Calculated properties

O6PbSnTi2 (P4/mmm), at 3 GPa by DFT (r2SCAN) → calculated smallest direct gap 1.480 eV
Al3V3N8 (R-3m) by DFT (LDA) → calculated band gap 0.3 eV
ordered Ta0.25Nb0.75O2 (C2/m), at 10 GPa by DFT (PBEsol) → density of states within about 0.4 eV of the Fermi level 0.422 states/eV per atom
NbMoO5 (Amm2), -1% uniaxial strain along [001] by DFT (PBEsol) → net magnetic moment 0.1 μB per atom